Relaxed structures from a DFT study of interstitial O near the interface of amorphous Al2O3 on amorphous InGaZnO4

They can include metastable forms and reference structures, such as a clean host or a free molecule. Learned potentials proposed many of the starting structures, and made any amorphous part.

A periodic cell (Al52Ga20In20O159Zn20), relaxed in r2SCAN:
271
Lattice="11 0 0 0 11 0 0 0 25.6374" pbc="T T T"
O 0.284 9.89 0.223
Ga 8.347 3.727 0.333
O 7.563 9.406 0.262
In 2.566 3.869 0.541
O 5.602 7.071 0.462
Zn 6.99 0.207 0.712
Zn 3.557 0.506 0.675
Ga 5.679 5.215 1.081
O 9.032 5.291 1.132
In 3.547 7.437 1.075
O 1.387 7.699 1.107
In 9.428 9.047 1.056
O 5.838 3.16 1.19
In 10.98 6.107 1.182
O 3.829 5.314 1.376
O 9.088 2.621 1.63
O 3.352 9.76 1.576
O 0.405 0.924 1.738
O 3.075 2.124 1.69
Zn 10.988 2.848 1.659
Zn 1.474 9.634 1.828
O 0.949 4.416 2.193
O 5.834 0.23 2.367
O 9.655 7.516 2.542
O 8.794 10.566 2.455
Ga 5.799 2.061 2.594
O 6.405 5.542 2.842
Zn 8.465 5.783 2.97
Ga 10.367 0.264 3.094
O 4.331 7.659 3.061
Ga 2.851 1.974 3.481
Zn 8.857 2.844 3.532
O 0.412 9.694 3.489
In 4.287 9.836 3.473
O 1.075 6.682 3.671
O 7.172 2.041 3.83
O 4.604 2.645 3.91
Zn 5.003 4.657 3.964
Ga 1.357 4.839 3.977
Ga 10.757 7.944 3.97
In 7.383 10.88 4.149
O 2.924 0.305 4.18
O 9.362 4.518 4.274
Zn 2.902 7.077 4.258
In 6.042 7.286 4.314
O 1.646 2.973 4.395
O 10.114 1.433 4.491
O 6.03 9.348 4.475
O 3.221 5.154 4.564
O 7.939 6.863 5.013
Zn 1.61 10.136 5.042
O 2.97 8.782 5.118
Ga 5.715 2.394 5.522
O 6.185 4.2 5.525
O 8.781 10.037 5.492
Zn 0.117 2.94 5.671
O 10.665 8.088 5.766
O 0.857 4.895 5.894
O 6.583 0.86 5.951
In 8.286 4.958 5.98
O 5.054 6.795 6.133
In 2.792 4.022 6.387
In 9.773 0.529 6.504
O 4.136 2.304 6.596
In 8.68 8.215 6.61
O 0.832 10.724 6.724
Zn 0.293 6.511 6.751
In 3.876 8.27 6.942
O 9.701 2.62 7.019
Zn 2.726 0.908 7.105
O 1.483 2.509 7.187
O 4.128 10.373 7.313
Zn 5.645 5.372 7.384
O 9.41 6.273 7.4
O 1.743 7.664 7.612
In 6.345 10.799 7.681
O 7.417 4.419 7.807
O 7.031 8.786 7.798
Ga 0.808 9.276 7.899
O 3.99 4.492 8.032
O 8.427 0.398 8.156
In 8.073 2.539 8.52
O 6.062 1.866 8.647
Ga 4.396 2.698 8.562
O 10.103 9.016 8.595
In 0.24 3.034 8.81
Zn 8.529 5.499 9.04
O 3.316 1.15 9.121
O 4.186 8.307 9.055
Ga 3.861 10.201 9.224
O 5.918 6.095 9.273
O 1.939 9.744 9.352
O 10.941 1.087 9.51
O 9.434 3.793 9.646
Zn 2.243 7.581 9.58
In 6.298 8.13 9.66
O 5.687 10.378 9.808
O 1.691 3.884 10.009
In 9.341 10.932 10.015
Zn 1.635 0.501 10.118
Ga 9.978 7.886 10.118
O 8.308 7.058 10.224
Ga 4.685 5.273 10.345
O 4.532 3.407 10.384
O 0.476 6.904 10.365
Zn 6.094 1.258 10.557
O 8.046 1.51 10.587
O 3.192 6.396 10.766
Ga 2.876 2.993 11.197
O 9.758 9.355 11.283
In 1.2 5.315 11.596
O 2.17 1.387 11.698
In 9.18 2.846 11.729
O 3.381 9.367 11.812
O 5.429 5.926 12.016
Zn 7.52 6.279 11.971
Ga 4.217 7.508 11.966
O 5.891 8.482 11.95
O 5.202 1.221 12.235
O 10.953 3.671 12.254
O 8.11 4.533 12.382
Zn 4.997 10.325 12.385
O 2.836 4.226 12.534
O 10.108 1.057 12.735
Ga 0.926 1.264 13.035
Ga 9.796 8.936 13.086
O 8.3 7.753 13.201
Ga 2.286 9.129 13.313
Zn 4.346 4.894 13.43
O 0.546 8.279 13.401
O 3.254 7.367 13.499
O 0.593 5.613 13.634
Ga 5.92 2.037 13.681
O 7.777 2.181 13.748
Ga 6.69 8.443 13.756
O 1.517 10.753 13.909
O 5.869 3.841 14.008
Al 0.062 3.995 14.046
Al 7.744 4.063 14.043
O 6.253 10.2 14.051
O 0.991 2.514 14.332
Al 0.651 6.988 14.636
O 9.485 9.941 14.571
In 9.306 1.073 14.772
O 9.434 3.805 14.823
O 7.463 5.591 15.014
O 3.113 9.248 15.098
O 5.736 7.62 15.206
O 4.127 5.708 15.333
Al 3.649 7.523 15.314
O 5.317 1.458 15.376
O 10.203 7.245 15.59
O 1.977 6.789 15.738
Al 1.941 10.447 15.652
Al 6.189 10.938 15.658
O 3.074 3.411 15.833
Al 5.829 5.698 15.813
Al 8.639 6.499 16.035
Al 9.828 8.986 16.033
Al 1.408 2.527 16.08
O 0.667 4.275 16.082
Al 2.455 5.06 16.078
O 7.831 0.307 16.216
O 2.249 1.007 16.313
O 8.188 8.259 16.346
Al 4.593 2.763 16.421
O 0.455 9.68 16.38
O 10.529 1.879 16.454
Al 9.816 3.579 16.649
O 5.742 4.11 16.768
O 5.527 9.764 16.778
Al 6.512 8.235 16.918
O 8.069 2.804 17.217
O 8.918 5.146 17.171
O 6.65 6.408 17.345
O 3.962 7.683 17.276
Al 7.281 4.316 17.61
O 2.72 10.172 17.706
Al 7.895 1.153 17.771
Al 4.19 9.33 17.837
O 4.29 1.942 17.944
O 2.523 5.229 17.852
O 1.533 2.599 18.056
Al 0.975 9.603 18.099
Al 2.626 1.065 18.157
Al 2.729 6.901 18.31
O 10.304 3.524 18.484
O 6.478 0.537 18.641
Al 1.136 4.327 18.613
O 1.363 7.957 18.551
O 10.193 9.12 18.599
Al 10.881 1.813 18.651
O 6.74 8.518 18.7
O 0.862 0.237 18.832
O 9.316 0.836 18.766
O 0.097 5.765 18.854
Al 7.202 6.803 19.122
Al 9.447 5.056 19.204
O 7.468 4.745 19.313
O 8.934 6.845 19.312
Al 10.682 7.449 19.263
Al 5.112 1.517 19.491
O 4.556 9.365 19.619
Al 9.483 10.332 19.677
Al 6.379 9.992 19.779
O 3.323 0.889 19.911
O 3.458 6.787 19.927
O 1.83 4.287 20.326
O 5.955 6.403 20.316
O 6.029 2.793 20.44
O 0.455 1.958 20.453
O 7.989 10.169 20.507
Al 0.98 0.249 20.726
Al 4.856 7.78 20.706
Al 6.144 4.627 20.754
O 2.018 9.771 20.811
O 5.568 0.357 20.892
O 9.765 4.716 20.933
Al 2.956 5.482 20.993
O 0.089 7.472 20.996
Al 3.731 10.447 20.966
O 10.435 10.436 21.116
Al 1.328 3.032 21.484
O 4.378 4.544 21.482
O 6.197 8.774 21.474
Al 1.633 8.193 21.729
Al 6.587 1.694 21.833
Al 0.066 5.776 21.808
O 3.608 8.374 21.95
O 1.862 6.314 22.126
Al 7.594 9.618 22.131
O 8.274 2.345 22.261
O 7.17 4.84 22.303
Al 8.869 4.2 22.385
O 1.054 0.521 22.537
O 2.732 2.577 22.535
O 0.441 4.004 22.64
O 3.869 10.963 22.779
Al 10.632 10.27 22.883
O 6.996 0.108 23.01
Al 4.186 3.566 23.01
O 9.048 9.066 23.002
O 9.777 5.931 23.082
O 5.627 2.464 23.157
O 5.036 6.552 23.187
Al 2.514 0.966 23.326
O 0.777 8.875 23.26
Al 4.08 8.051 23.583
Al 5.366 10.827 23.728
Al 6.536 5.644 23.757
Al 9.235 7.439 23.756
Al 8.713 1.715 23.874
O 4.643 5.274 23.934
O 10.018 0.526 24.185
O 9.331 3.525 24.22
O 7.521 7.109 24.167
O 5.368 9.107 24.224
Al 0.117 3.926 24.338
O 2.816 7.991 24.74
O 4.006 3.212 24.798
O 2.16 0.529 24.966
Al 1.023 8.372 24.99
Al 5.714 2.532 25.055
O 7.524 1.895 25.201
O 6.793 4.577 25.185
O 1.023 5.128 25.23
O 10.251 7.641 25.212
Al 6.553 8.193 25.19
O 5.237 0.724 25.256
O 0.593 2.562 25.358
Al 0.458 0.727 25.502

A periodic cell (Al52Ga20In20O159Zn20, charge -2), relaxed in r2SCAN:
271
Lattice="11 0 0 0 11 0 0 0 25.6374" pbc="T T T"
Ga 8.353 3.724 0.271
O 5.516 7.186 0.341
O 7.526 9.432 0.264
O 0.162 9.884 0.278
In 2.608 3.773 0.474
Zn 3.507 0.481 0.563
Zn 6.885 0.213 0.657
Ga 5.708 5.306 0.995
In 3.532 7.479 1.034
O 5.679 3.227 1.062
O 1.386 7.745 1.108
In 9.358 9.006 1.054
O 3.83 5.325 1.244
In 0.107 6.094 1.162
O 9.347 5.053 1.294
O 8.992 2.499 1.581
Zn 10.881 2.913 1.622
O 3.309 9.788 1.605
O 3.119 2.06 1.701
O 0.386 0.952 1.768
Zn 1.429 9.71 1.81
O 1.059 4.343 2.172
O 5.798 0.262 2.39
Ga 5.68 2.112 2.476
O 8.754 10.538 2.495
O 9.577 7.511 2.557
O 6.412 5.606 2.809
Zn 8.493 5.751 2.911
O 4.322 7.668 3.041
Ga 10.318 0.28 3.079
Ga 2.814 1.961 3.474
Zn 8.784 2.854 3.458
O 0.374 9.702 3.491
In 4.258 9.864 3.465
O 1.026 6.665 3.617
O 7.057 2.123 3.766
O 4.556 2.703 3.871
Zn 5 4.698 3.898
Ga 1.375 4.825 3.941
Ga 10.714 7.945 3.94
In 7.336 10.922 4.106
Zn 2.86 7.095 4.189
O 2.92 0.33 4.27
O 9.335 4.473 4.299
In 6.038 7.314 4.292
O 1.652 2.971 4.434
O 10.056 1.452 4.483
O 3.216 5.184 4.531
O 5.989 9.379 4.496
O 7.915 6.886 5.04
Zn 1.563 10.127 5.028
O 2.923 8.771 5.101
Ga 5.732 2.432 5.427
O 6.159 4.252 5.502
O 8.722 10.049 5.493
Zn 0.062 2.988 5.641
O 10.649 8.093 5.743
O 6.635 0.928 5.937
O 0.858 4.913 5.872
In 8.247 4.981 5.967
O 5.057 6.823 6.126
In 2.791 4.006 6.336
In 9.743 0.541 6.466
O 4.167 2.311 6.561
In 8.664 8.226 6.593
Zn 0.284 6.522 6.728
O 0.799 10.729 6.718
In 3.855 8.278 6.91
Zn 2.743 0.926 7.026
O 9.713 2.619 7.039
O 1.485 2.51 7.17
O 4.137 10.386 7.271
Zn 5.621 5.383 7.365
O 9.406 6.285 7.397
O 1.723 7.682 7.612
In 6.353 10.819 7.638
O 7.404 4.426 7.804
O 7.037 8.81 7.807
Ga 0.799 9.297 7.902
O 3.971 4.492 7.997
O 8.428 0.409 8.148
In 8.073 2.548 8.517
Ga 4.399 2.707 8.53
O 6.064 1.87 8.649
O 10.101 9.035 8.616
In 0.246 3.028 8.791
Zn 8.536 5.501 9.029
O 4.173 8.329 9.025
O 3.314 1.161 9.09
Ga 3.863 10.229 9.177
O 5.897 6.11 9.261
O 1.943 9.765 9.344
O 10.946 1.105 9.556
O 9.437 3.796 9.644
Zn 2.249 7.602 9.575
In 6.279 8.144 9.652
O 5.679 10.389 9.784
O 1.686 3.883 10.009
In 9.348 10.919 9.989
Zn 1.651 0.519 10.126
Ga 9.975 7.888 10.127
O 8.307 7.056 10.222
O 4.525 3.418 10.362
Ga 4.689 5.283 10.359
O 0.479 6.914 10.365
Zn 6.102 1.251 10.551
O 8.059 1.498 10.592
O 3.199 6.419 10.764
Ga 2.88 3.001 11.196
O 9.764 9.361 11.292
In 1.2 5.319 11.592
O 2.188 1.39 11.716
In 9.203 2.83 11.736
O 3.372 9.37 11.845
O 5.89 8.497 11.943
O 5.44 5.935 12.017
Zn 7.528 6.279 11.977
Ga 4.22 7.521 11.979
O 5.214 1.23 12.234
O 10.969 3.669 12.255
O 8.128 4.531 12.375
Zn 4.985 10.337 12.401
O 2.858 4.252 12.517
O 10.138 1.067 12.779
Ga 0.961 1.253 13.08
Ga 9.807 8.943 13.097
O 8.299 7.769 13.19
O 0.555 8.28 13.412
Ga 2.296 9.13 13.359
Zn 4.345 4.922 13.462
O 3.285 7.352 13.52
O 0.578 5.622 13.618
Ga 5.924 2.047 13.69
O 7.783 2.181 13.746
Ga 6.69 8.449 13.764
O 5.88 3.853 13.993
Al 7.761 4.066 14.04
O 6.251 10.209 14.048
O 1.538 10.751 13.97
Al 0.085 3.997 14.051
O 1.056 2.545 14.333
Al 0.653 6.979 14.644
O 9.507 9.943 14.584
In 9.309 1.08 14.799
O 9.455 3.79 14.815
O 7.477 5.598 14.999
O 3.136 9.238 15.111
O 5.754 7.623 15.211
O 5.321 1.465 15.381
O 4.154 5.713 15.368
Al 3.666 7.521 15.354
O 10.2 7.234 15.588
O 1.99 6.787 15.72
Al 1.98 10.429 15.74
Al 6.186 10.939 15.665
Al 5.858 5.691 15.835
O 3.099 3.437 15.871
Al 9.85 8.977 16.041
Al 1.438 2.545 16.096
O 0.687 4.293 16.087
Al 2.475 5.087 16.132
Al 8.629 6.501 16.062
O 7.831 0.299 16.213
O 2.272 1.024 16.33
O 10.562 1.887 16.443
O 8.202 8.27 16.356
O 0.469 9.649 16.427
Al 4.601 2.754 16.462
Al 9.833 3.579 16.655
O 5.773 4.096 16.776
O 5.528 9.761 16.767
Al 6.518 8.243 16.935
O 8.917 5.124 17.149
O 8.091 2.767 17.196
O 6.685 6.407 17.342
O 3.998 7.678 17.323
Al 7.313 4.271 17.627
O 2.721 10.147 17.652
Al 7.888 1.126 17.788
O 2.553 5.268 17.9
Al 4.217 9.344 17.884
O 4.293 1.926 17.971
O 1.549 2.624 18.065
Al 2.626 1.06 18.192
Al 1.014 9.573 18.164
O 10.302 3.518 18.48
Al 2.854 6.902 18.475
Al 10.889 1.81 18.641
Al 1.149 4.352 18.63
O 1.437 7.926 18.622
O 6.48 0.529 18.657
O 9.337 0.807 18.738
O 6.749 8.509 18.697
O 10.248 9.1 18.659
O 0.896 0.252 18.823
O 0.077 5.76 18.821
Al 7.211 6.818 19.137
Al 9.447 5.039 19.242
O 7.522 4.681 19.318
O 8.942 6.834 19.321
Al 10.709 7.425 19.295
Al 5.096 1.444 19.528
O 4.554 9.488 19.598
Al 9.497 10.327 19.694
Al 6.343 9.913 19.846
O 3.326 0.843 19.932
O 3.563 6.739 20.091
O 1.801 4.343 20.344
O 0.42 1.976 20.423
O 6.02 2.776 20.426
O 6.05 6.332 20.358
O 8.002 10.144 20.497
Al 0.987 0.291 20.763
Al 6.193 4.578 20.796
O 1.923 9.755 20.779
O 5.646 0.332 20.948
O 9.79 4.711 20.965
O 0.102 7.441 21.022
Al 3.658 10.326 21.014
Al 2.97 5.442 21.111
O 10.422 10.507 21.138
Al 5.008 7.49 21.236
Al 1.288 3.043 21.452
O 6.26 8.776 21.462
O 4.412 4.511 21.563
Al 6.649 1.658 21.742
Al 1.63 8.203 21.762
Al 0.088 5.767 21.857
O 3.586 8.521 21.961
Al 7.658 9.613 22.149
O 8.26 2.371 22.217
O 1.874 6.333 22.196
O 2.73 2.55 22.311
O 7.18 4.83 22.334
Al 8.867 4.228 22.436
O 1.054 0.593 22.57
O 0.478 4.011 22.658
O 3.78 10.995 22.781
Al 10.65 10.316 22.898
Al 4.197 3.361 22.96
O 5.072 6.779 23.004
O 9.112 9.063 22.999
O 7.188 0.14 23.053
O 5.497 2.032 23.076
O 9.788 5.927 23.106
O 0.775 8.913 23.269
Al 2.523 1.101 23.436
Al 5.37 0.071 23.595
Al 4.111 8.164 23.601
Al 8.555 1.589 23.802
Al 6.353 5.638 23.751
Al 9.205 7.429 23.759
O 7.471 7.205 24.05
O 9.957 0.525 24.198
O 9.334 3.529 24.194
O 5.199 4.29 24.166
O 5.381 9.297 24.152
Al 0.106 3.903 24.341
O 3.55 2.578 24.613
O 2.806 8.07 24.736
O 2.021 0.357 24.978
Al 5.544 2.581 24.954
Al 1.005 8.429 24.988
O 7.418 2.046 25.115
Al 6.517 8.286 25.061
O 1.083 5.08 25.208
O 10.243 7.613 25.219
O 5.246 0.722 25.287
O 0.554 2.538 25.372
O 7.132 5.054 25.442
Al 0.367 0.718 25.515

A periodic cell (Al52Ga20In20O159Zn20, charge +1, net moment 1 μB), relaxed in r2SCAN:
271
Lattice="11 0 0 0 11 0 0 0 25.6374" pbc="T T T"
O 7.547 9.434 0.203
O 0.258 9.868 0.26
Ga 8.235 3.742 0.405
In 2.556 3.889 0.52
O 5.646 7.144 0.586
Zn 6.923 0.199 0.704
Zn 3.53 0.482 0.693
In 9.384 9.039 1.031
Ga 5.66 5.277 1.069
O 8.933 5.323 1.147
In 3.548 7.485 1.099
O 1.369 7.675 1.129
O 5.844 3.203 1.186
In 10.925 6.112 1.204
O 3.805 5.351 1.311
O 3.31 9.763 1.607
O 3.077 2.151 1.653
O 9.063 2.636 1.651
Zn 10.969 2.837 1.72
O 0.395 0.911 1.787
Zn 1.435 9.586 1.872
O 0.913 4.434 2.2
O 5.781 0.248 2.35
O 8.757 10.556 2.445
O 9.636 7.527 2.53
Ga 5.762 2.081 2.577
O 6.358 5.541 2.855
Zn 8.418 5.803 2.999
Ga 10.323 0.243 3.108
O 4.278 7.663 3.094
Ga 2.817 1.992 3.453
O 0.376 9.69 3.519
In 4.249 9.846 3.499
Zn 8.821 2.847 3.551
O 1.029 6.687 3.705
O 7.127 2.05 3.821
O 4.566 2.659 3.894
Zn 4.965 4.667 3.97
Ga 1.317 4.846 3.989
Ga 10.712 7.95 3.985
In 7.347 10.886 4.128
O 2.89 0.329 4.168
O 9.345 4.522 4.279
Zn 2.852 7.088 4.285
In 6.009 7.29 4.3
O 1.599 2.974 4.367
O 10.073 1.432 4.488
O 6.002 9.354 4.472
O 3.183 5.16 4.574
O 7.917 6.861 4.981
Zn 1.584 10.167 5.047
O 2.936 8.805 5.131
Ga 5.693 2.4 5.502
O 6.157 4.208 5.521
O 8.751 10.03 5.459
Zn 0.102 2.933 5.671
O 10.631 8.095 5.784
O 6.557 0.864 5.935
O 0.833 4.89 5.914
In 8.261 4.961 5.975
O 5.034 6.806 6.13
In 2.772 4.038 6.403
In 9.743 0.521 6.472
O 4.121 2.32 6.594
In 8.64 8.215 6.586
O 0.799 10.736 6.729
Zn 0.261 6.512 6.755
In 3.856 8.278 6.941
O 9.695 2.609 7.017
Zn 2.714 0.921 7.107
O 1.473 2.506 7.183
O 4.105 10.386 7.314
Zn 5.628 5.375 7.365
O 9.37 6.284 7.397
O 1.722 7.669 7.611
In 6.318 10.8 7.66
O 7.39 4.41 7.795
O 7.008 8.792 7.783
Ga 0.79 9.28 7.888
O 3.982 4.504 8.044
O 8.406 0.39 8.122
In 8.059 2.529 8.487
O 6.053 1.854 8.63
Ga 4.395 2.703 8.55
O 10.087 9.033 8.605
In 0.226 3.033 8.804
Zn 8.488 5.497 9.028
O 3.307 1.163 9.137
O 4.168 8.315 9.052
Ga 3.844 10.213 9.224
O 5.919 6.104 9.26
O 1.921 9.757 9.347
O 10.92 1.111 9.563
O 9.401 3.786 9.619
Zn 2.237 7.608 9.575
In 6.285 8.138 9.644
O 5.673 10.371 9.807
O 1.714 3.872 9.976
In 9.335 10.892 9.952
Zn 1.617 0.506 10.133
Ga 9.97 7.877 10.107
O 8.298 7.059 10.219
Ga 4.679 5.275 10.317
O 4.555 3.406 10.374
O 0.477 6.912 10.355
Zn 6.089 1.253 10.532
O 8.042 1.464 10.572
O 3.19 6.407 10.759
Ga 2.896 2.977 11.166
O 9.758 9.35 11.275
In 1.254 5.328 11.542
O 2.179 1.388 11.714
In 9.157 2.829 11.668
O 3.384 9.376 11.812
Zn 7.51 6.271 11.945
O 5.427 5.927 12
Ga 4.218 7.51 11.964
O 5.896 8.48 11.956
O 10.925 3.711 12.127
O 5.218 1.215 12.222
O 8.113 4.526 12.368
Zn 5.021 10.321 12.353
O 2.856 4.22 12.499
O 10.142 1.118 12.771
Ga 0.96 1.292 13.068
Ga 9.811 8.901 13.058
O 8.31 7.728 13.206
Ga 2.304 9.158 13.319
Zn 4.367 4.877 13.401
O 0.578 8.279 13.387
O 3.271 7.39 13.51
O 0.651 5.582 13.626
Ga 5.946 2.022 13.66
Ga 6.704 8.444 13.746
O 7.8 2.196 13.764
Al 10.993 3.999 13.864
O 1.526 10.777 13.945
O 5.87 3.824 14.001
Al 7.739 4.072 14.027
O 6.273 10.198 14.051
O 0.999 2.63 14.312
O 9.508 9.918 14.538
Al 0.707 6.973 14.601
In 9.305 1.034 14.747
O 9.466 3.885 14.803
O 7.468 5.597 15.01
O 3.132 9.265 15.115
O 5.769 7.64 15.231
O 4.163 5.735 15.324
Al 3.672 7.548 15.32
O 5.336 1.452 15.354
O 10.245 7.23 15.537
O 2.006 6.791 15.739
Al 1.964 10.461 15.683
Al 6.196 10.931 15.657
O 3.094 3.434 15.811
Al 5.854 5.754 15.826
Al 8.686 6.492 15.984
Al 9.872 8.963 15.981
Al 1.415 2.562 16.051
Al 2.562 5.1 16.083
O 7.848 0.298 16.204
O 2.248 1.044 16.304
O 0.718 4.309 16.32
O 10.53 1.895 16.395
Al 4.636 2.791 16.363
O 8.25 8.242 16.368
O 0.466 9.679 16.405
Al 9.755 3.553 16.613
O 5.752 4.149 16.748
O 5.556 9.76 16.804
Al 6.569 8.246 16.946
O 8.05 2.818 17.19
O 8.922 5.168 17.162
O 3.98 7.676 17.32
O 6.665 6.425 17.38
Al 7.28 4.356 17.594
O 2.749 10.209 17.691
Al 7.926 1.154 17.751
O 4.354 1.979 17.888
O 2.577 5.229 17.887
Al 4.203 9.332 17.851
Al 2.674 1.125 18.132
O 1.55 2.622 18.081
Al 1.006 9.615 18.117
Al 0.988 4.386 18.181
O 10.271 3.518 18.427
Al 2.787 6.883 18.392
O 6.522 0.529 18.631
O 1.45 7.984 18.604
Al 10.907 1.833 18.651
O 6.8 8.53 18.728
O 10.269 9.095 18.689
O 0.894 0.257 18.842
O 9.348 0.824 18.75
O 0.092 5.78 18.789
Al 9.446 5.062 19.179
Al 7.248 6.818 19.175
O 7.499 4.776 19.298
Al 10.784 7.442 19.319
Al 5.199 1.56 19.429
O 8.995 6.864 19.444
O 4.554 9.36 19.646
Al 9.488 10.323 19.686
Al 6.401 9.981 19.795
O 3.405 1.006 19.854
O 3.48 6.7 20.022
O 0.454 1.998 20.427
O 6.143 2.777 20.424
O 5.987 6.396 20.37
O 8.003 10.197 20.547
Al 0.956 0.301 20.721
O 1.57 4.591 20.822
Al 6.262 4.602 20.775
Al 4.856 7.764 20.79
O 2.126 9.937 20.832
O 5.589 0.373 20.863
O 9.769 4.628 20.863
Al 3.829 10.623 20.909
O 0.502 7.309 21.03
Al 3.097 5.382 21.087
O 10.484 10.371 21.106
O 4.481 4.423 21.534
O 6.179 8.801 21.474
Al 1.184 3.014 21.598
Al 0.081 5.596 21.703
Al 6.649 1.646 21.839
Al 1.689 8.494 21.767
O 3.503 8.198 22.031
Al 7.585 9.607 22.163
O 8.321 2.287 22.314
O 7.271 4.79 22.294
Al 8.985 4.123 22.399
O 0.961 0.589 22.534
O 2.645 2.524 22.548
O 0.079 3.736 22.735
O 3.855 10.979 22.739
Al 4.168 3.346 22.925
O 2.672 5.887 22.864
Al 10.579 10.316 22.911
O 6.96 0.073 23.023
O 9.773 5.927 22.958
O 9.079 9.062 22.975
O 5.627 2.376 23.13
O 1.383 6.166 23.062
Al 2.45 0.884 23.33
O 0.801 8.985 23.277
O 5.136 6.444 23.433
Al 4.122 7.817 23.64
Al 6.652 5.708 23.685
Al 9.296 7.418 23.718
Al 5.322 10.796 23.75
Al 8.686 1.719 23.966
O 9.983 0.517 24.243
O 7.614 7.129 24.198
O 5.327 9.079 24.22
O 9.222 3.524 24.365
Al 10.998 3.829 24.461
O 4.059 3.45 24.692
O 2.82 8.011 24.777
O 2.127 0.482 24.971
Al 5.699 2.599 25.04
Al 1.038 8.367 25.01
O 6.667 4.587 25.104
O 5.151 0.774 25.23
O 7.454 1.877 25.239
O 10.293 7.619 25.175
Al 6.541 8.18 25.164
O 0.936 5.056 25.26
O 0.583 2.506 25.426
Al 0.438 0.691 25.566
